DFT results

- Ba₂ZrPbO₆ [P4/mmm], 1 + 1 superlattice: PBE (remark: doubtful: the gap is so narrow that the bands may be inverted) hole effective mass (harmonic mean over directions) 1.545 m0
- ordered InI₀.₅Br₀.₅ [Amm2], 1 + 1 superlattice: PBE hole effective mass (harmonic mean over directions) 0.222 m0
- tetragonal perovskite KNbO₃: PBE (remark: doubtful) hole effective mass (harmonic mean over directions) 1.561 m0
- Zn₄S₂SeTe [Pm]: PBE hole effective mass (harmonic mean over directions) 0.306 m0, Hill-averaged shear modulus G_H 27.15 GPa, VRH Young's modulus 70.46 GPa, polycrystalline Poisson's ratio ν (Hill average) 0.298, longitudinal sound velocity v_l (polycrystalline) 4.464 km/s, v_t (polycrystal) 2.397 km/s
- Cs2Sn2IBr4Cl [P4/mmm], 2 + 2 superlattice: r²SCAN hole effective mass (harmonic mean over directions) 0.079 m0
- GaBP₂ [P3m1]: PBEsol (remark: doubtful: the gap is so narrow that the bands may be inverted) hole effective mass (harmonic mean over directions) 0.324 m0
- Ga₃P₂As [Cm]: MS2 hole effective mass (harmonic mean over directions) 0.235 m0
- ScInAlGaO6 [R3], 1 + 1 superlattice: PBE (remark: doubtful) hole effective mass (harmonic mean over directions) 2.563 m0
- cubic LaAlO3 [Pm-3m]: TPSS (remark: doubtful) hole effective mass (harmonic mean over directions) 0.887 m0
- InGaAl₂N₄ [Pm], 1 + 1 superlattice: PBEsol hole effective mass (harmonic mean over directions) 0.637 m0
- Sc₂GaAlO₆ [R3]: vdW-DF-cx (remark: doubtful) hole effective mass (harmonic mean over directions) 1.297 m0
- BaSrHfSnO6 [R-3m], 2 + 2 superlattice: PBE hole effective mass (harmonic mean over directions) 1.164 m0
- SnGeSeS [Pm], 2 + 2 superlattice: r²SCAN hole effective mass (harmonic mean over directions) 0.347 m0
- Mg₂Zn₂S₃Se [Cm], 2 + 2 superlattice: r²SCAN hole effective mass (harmonic mean over directions) 0.532 m0
- RbNaH2O2 [Pm]: PBEsol+D3(BJ) (remark: doubtful) hole effective mass (harmonic mean over directions) 1.544 m0
- cubic CsSnBr₃: PBE+D3(BJ) hole effective mass (harmonic mean over directions) 0.042 m0